Calculated properties

Within HSE, Zn on La's site in hexagonal La2O3 in P-3m1 (charge 0, spin 1/2, about Cs symmetry, nucleus: O with 1 Zn at 2.01 Å and 3 La at 2.43 to 2.53 Å, 3.11 Å from the atom with the most spin, mean of 2 alike) (remark: a lower, rearranged state exists) is found to have a ¹⁷O principal hyperfine coupling constant (smallest in magnitude) of 1.51 MHz, a ¹⁷O A-tensor eigenvalue of intermediate magnitude of 1.57 MHz, a largest-magnitude principal value of the ¹⁷O hyperfine tensor of -13.4 MHz and a core-polarization contribution to the ¹⁷O isotropic hyperfine coupling constant of 4.14 MHz.
Sn on Hf's site next to Ti on Hf's site in monoclinic HfO2 in P21/c (charge -1, spin 1/2, about C1 symmetry, nucleus: O with 3 Hf at 2.12 to 2.21 Å and 1 Ti at 2.19 Å, 2.19 Å from the atom with the most spin) was studied in HSE, where its ¹⁷O principal hyperfine coupling constant (smallest in magnitude) equals -1.31 MHz, its ¹⁷O A-tensor eigenvalue of intermediate magnitude equals 4.11 MHz, its largest-magnitude principal value of the ¹⁷O hyperfine tensor equals 4.37 MHz and its core-polarization contribution to the ¹⁷O isotropic hyperfine coupling constant equals 0.38 MHz.
Within HSE, the Ru_Zr defect in baddeleyite (zirconium dioxide) (charge -1, spin 1/2, about C1 symmetry, nucleus: O with 1 Ru at 2.00 Å and 2 Zr at 2.05 to 2.08 Å, 2.0 Å from the atom with the most spin) is found to have a ¹⁷O principal hyperfine coupling constant (smallest in magnitude) of 3.22 MHz, a ¹⁷O A-tensor eigenvalue of intermediate magnitude of 7.21 MHz, a largest-magnitude principal value of the ¹⁷O hyperfine tensor of -9.40 MHz and a core-polarization contribution to the ¹⁷O isotropic hyperfine coupling constant of 1.59 MHz.
Within HSE, Ta_Hf–C_O in HZO in Pc (polar orthorhombic phase, Hf and Zr in alternate (001) planes, charge 0, spin 1/2, on the O site with 2 Hf and 1 Zr at a mean 2.11 Å, about C1 symmetry, nucleus: O with 2 Hf at 2.05 to 2.15 Å and 1 Zr at 2.14 Å, 2.72 Å from the atom with the most spin) (remark: this charge is never the stable one) is found to have a ¹⁷O principal hyperfine coupling constant (smallest in magnitude) of -11.1 MHz, a ¹⁷O A-tensor eigenvalue of intermediate magnitude of -11.1 MHz, a largest-magnitude principal value of the ¹⁷O hyperfine tensor of -29.6 MHz and a core-polarization contribution to the ¹⁷O isotropic hyperfine coupling constant of 4.89 MHz.
N_O–Ca_Y in bixbyite yttria (charge -1, spin 1/2, on the Y site with 6 O at a mean 2.28 Å, about C1 symmetry, nucleus: O with 3 Y at 2.23 to 2.29 Å and 1 Ca at 2.31 Å, 3.03 Å from the atom with the most spin) was studied in HSE, where its ¹⁷O principal hyperfine coupling constant (smallest in magnitude) equals -1.42 MHz, its ¹⁷O A-tensor eigenvalue of intermediate magnitude equals -1.45 MHz, its largest-magnitude principal value of the ¹⁷O hyperfine tensor equals -9.83 MHz and its core-polarization contribution to the ¹⁷O isotropic hyperfine coupling constant equals 2.09 MHz.
Sc on Mg's site next to a vacancy of O in MgO in Fm-3m (charge 0, spin 1/2, about C2v symmetry, nucleus: O with 5 Mg at 2.07 to 2.11 Å and 1 Sc at 2.25 Å, 2.25 Å from the atom with the most spin) was studied in HSE, where its ¹⁷O principal hyperfine coupling constant (smallest in magnitude) equals 2.09 MHz, its ¹⁷O A-tensor eigenvalue of intermediate magnitude equals 2.50 MHz, its largest-magnitude principal value of the ¹⁷O hyperfine tensor equals -3.08 MHz and its core-polarization contribution to the ¹⁷O isotropic hyperfine coupling constant equals 0.81 MHz.
F on O's site next to Y on Hf's site in HfSiO4 in I41/amd (charge -1, spin 1/2, about Cs symmetry, nucleus: O with 1 Si at 1.63 Å and 2 Hf at 2.10 to 2.16 Å, 1.63 Å from the atom with the most spin) was studied in HSE (remark: this charge is never the stable one), where its ¹⁷O principal hyperfine coupling constant (smallest in magnitude) equals -85.8 MHz, its ¹⁷O A-tensor eigenvalue of intermediate magnitude equals -87.0 MHz, its largest-magnitude principal value of the ¹⁷O hyperfine tensor equals -117 MHz and its core-polarization contribution to the ¹⁷O isotropic hyperfine coupling constant equals 6.06 MHz.
Within HSE, O_i–Ti_Ga in β-gallium(III) oxide (charge 0, spin 1/2, on the Ga site with 6 O at a mean 2.00 Å, about C1 symmetry, nucleus: O with 1 Ti at 1.93 Å, 1 O at 1.97 Å and 1 Ga at 2.01 Å, part of the defect and with the most spin) (remark: this charge is never the stable one) is found to have a ¹⁷O principal hyperfine coupling constant (smallest in magnitude) of 67.3 MHz, a ¹⁷O A-tensor eigenvalue of intermediate magnitude of 68.3 MHz, a largest-magnitude principal value of the ¹⁷O hyperfine tensor of -242 MHz and a core-polarization contribution to the ¹⁷O isotropic hyperfine coupling constant of 92.0 MHz.
Within HSE, Cu_i–C_O in sapphire (aluminum oxide) (charge 0, spin 1/2, about C1 symmetry, nucleus: O with 4 Al at 1.88 to 2.12 Å and 1 Cu at 2.06 Å, 2.06 Å from the atom with the most spin) is found to have a ¹⁷O principal hyperfine coupling constant (smallest in magnitude) of -26.9 MHz, a ¹⁷O A-tensor eigenvalue of intermediate magnitude of -27.2 MHz, a largest-magnitude principal value of the ¹⁷O hyperfine tensor of -51.3 MHz and a core-polarization contribution to the ¹⁷O isotropic hyperfine coupling constant of 6.00 MHz.
Within HSE, Tc on Ge's site in rutile GeO2 in P42/mnm (charge -1, spin 1, about D2h symmetry, nucleus: O with 3 Ge at 1.85 to 1.93 Å, 3.47 Å from the atom with the most spin, mean of 4 alike) is found to have a ¹⁷O principal hyperfine coupling constant (smallest in magnitude) of -0.33 MHz, a ¹⁷O A-tensor eigenvalue of intermediate magnitude of -0.57 MHz, a largest-magnitude principal value of the ¹⁷O hyperfine tensor of -1.26 MHz and a core-polarization contribution to the ¹⁷O isotropic hyperfine coupling constant of -0.01 MHz.
Within HSE, Ga on Si's site next to interstitial K in alpha-quartz SiO2 in P3221 (charge +1, spin 1/2, about C1 symmetry, nucleus: O with 1 Si at 1.69 Å and 1 Ga at 1.93 Å, with the most spin) (remark: HSE06, which gave the structure, may spread the hole too far) is found to have a ¹⁷O principal hyperfine coupling constant (smallest in magnitude) of 63.9 MHz, a ¹⁷O A-tensor eigenvalue of intermediate magnitude of 65.1 MHz, a largest-magnitude principal value of the ¹⁷O hyperfine tensor of -268 MHz and a core-polarization contribution to the ¹⁷O isotropic hyperfine coupling constant of 93.4 MHz.
The Cu_Sn defect in rutile stannic oxide (charge 0, spin 3/2, about C2v symmetry, nucleus: O with 1 Cu at 2.08 Å and 2 Sn at 2.22 Å, 2.08 Å from the atom with the most spin) was studied in HSE (remark: the ground state is unsure), where its ¹⁷O principal hyperfine coupling constant (smallest in magnitude) equals 4.06 MHz, its ¹⁷O A-tensor eigenvalue of intermediate magnitude equals 16.7 MHz, its largest-magnitude principal value of the ¹⁷O hyperfine tensor equals -116 MHz and its core-polarization contribution to the ¹⁷O isotropic hyperfine coupling constant equals 41.6 MHz.